Compound  Symmetry  Theory  Density of states within about 0.4 eV of the Fermi level [states/eV per atom]
orthorhombic W3GeSi5  Fmm2  DFT-PBEsol  0.149